Calculated properties

Q: What does r2SCAN+rVV10 give for Ge3Se2S [Amm2] ((001) plane strained biaxially by -0.8%)?
A: The volume is 23 Å^3/atom.

Q: What does MACE-MPA-0 (machine-learned potential) give for MnCoGe [P6_3/mmc]?
A: The volume is 13 Å^3/atom.

Task: estimate the PBEsol result for Sc6TeO12 [R-3] (under 8 GPa pressure).
Answer: lowest photon energy hν with α ≥ 10 μm⁻¹ 4.685 eV, optical reflectivity at a wavelength of 589 nm 15.29 %, n(589 nm) 2.284, k (589 nm) 0.000, n(193 nm) 2.727 and k (193 nm) 1.167

Q: What does optB88-vdW give for Pd5PtSn8 [P2/m]?
A: The electronic DOS in a window of about ±0.4 eV centered on the Fermi energy is 0.368 states/eV per atom.

Q: What does r2SCAN give for Fe6GaTl [P4/mmm]?
A: The ρ is 9.544 g/cc, the mean nearest-neighbour (NN) spacing is 2.589 Å, the a-axis length is 3.807 Å, the lattice parameter c is 7.315 Å and the ⟨d⟩ from the Tl site to its 12 NNs is 2.715 Å.

Task: estimate the PBEsol result for MgSb4 [P2_1/c].
Answer: volume 31 Å^3/atom

Task: estimate the r2SCAN result for ThTeF2 [Pmmn].
Answer: volume 19 Å^3/atom

Q: What does WC give for ordered Sr0.8Ba0.2S [I4/mmm]?
A: The C13 is 18.08 GPa, the C33 is 125.5 GPa, the C44 is 23.75 GPa, the isotropic Poisson ratio (VRH) is 0.246, the longitudinal wave velocity of the polycrystalline aggregate is 5.034 km s⁻¹ and the S-wave velocity of the polycrystalline material is 2.922 km s⁻¹.

Q: What does AM05 give for NiRuF6 [P312]?
A: The net spin moment is 0.5 Bohr magnetons per atom.

Task: estimate the EAM (force field) result for Ti5Mo4Al [P4/mmm].
Answer: volume 17 Å^3/atom

Q: What does HSEsol give for Rh3Co4Ru [Cm]?
A: The electronic DOS in a window of about ±0.2 eV centered on the Fermi energy is 0.466 states/eV per atom, the spin polarization near the Fermi level is -38.51 % and the maximum site-projected spin moment is 2.296 Bohr magnetons.

Q: What does r2SCAN give for Fe2Pt3Pd2 [C2/m] (up-up-down magnetic order)?
A: The maximum site-projected spin moment is 3.456 Bohr magnetons and the ΔE vs. the FM-start solution is 199.5 meV per Fe atom.